First-principles data

compound; space group; method; ρλ along the c-axis [10⁻¹⁶ Ω m²]
GaAu; P4/nmm; GGA-PBEsol; 11.91
Cu₂NbTi; P6̄m2; GGA-PBEsol; 11.13